Simulation summary

| compound | case | method | remark | net Rh GPC at 100 °C [atoms/nm²] | net Rh GPC at 200 °C [atoms/nm²] | net Rh GPC at 300 °C [atoms/nm²] | net Rh GPC at 400 °C [atoms/nm²] |
|---|---|---|---|---|---|---|---|
| Rh(hfac)(CO)₂/N₂H₄ thermal ALD process for Rh on Rh(100) | doses: 10 Pa for 2 s then 100 Pa for 10 s, with 5 s purges, hfac: hexafluoroacetylacetonate | a mean-field microkinetic model on RPBE//rev-vdW-DF2 (worse than guessing on published processes) | this model missed its lab check; the model has no sink for the precursor's carbon, so any that stays limits growth; no growth of Rh, with solid C favoured; that may be false, as this functional puts deposition too far uphill | 0.00 | 0.00 | 0.00 | 0.045 |